DFT results

Ga6Se5S (Cm)
functional: PET-OMat-S+D3(BJ) (machine-learned potential)
B$_{0}$: 31 GPa

InAlO$_{3}$ (R-3c)
functional: SevenNet-l3i5 (machine-learned potential)
Hill-averaged shear modulus G$_{H}$: 60.89 GPa
Young's modulus (Voigt–Reuss–Hill average): 163.3 GPa
elastic stiffness coefficient c$_{11}$: 290.0 GPa
elastic stiffness coefficient c$_{12}$: 224.1 GPa
elastic stiffness coefficient c$_{13}$: 69.58 GPa
elastic stiffness coefficient c$_{33}$: 270.8 GPa

PtNi$_{3}$Al$_{4}$ (R3)
functional: GGA-PBEsol
cell volume per atom: 12.7 Å³ per atom

6H-carborundum
functional: GFN1-xTB (tight binding)
average electron effective mass: 0.61 m0
expt.: electron mass 0.69 m_e (6H)

MgCd$_{5}$S$_{6}$ (P31m), under uniaxial strain of +3% in the [0001] direction
functional: GGA-PBEsol
harmonic mean of the directional hole effective masses: 0.394 m0
elastic strain energy: 4.367 meV/atom
tension-positive uniaxial stress: 2.082 GPa

TiTaCo$_{3}$Al$_{3}$ (Pmm2), at p = 3 GPa
functional: GGA-PBEsol
DOS near E$_{F}$ (about ±0.2 eV): 0.909 states/eV per atom

Zn2TiSnO6 (R3), on the lattice of Cd2TiSnO6
functional: GGA-PBE
average electron effective mass: 0.33 m0

FeB$_{2}$N$_{3}$ (R32), treated as non-magnetic
functional: GGA-PBEsol
cell length a: 4.469 Å
lattice parameter c: 18.27 Å
density: 3.766 g/cm3
mean distance to the closest neighbouring atom: 1.510 Å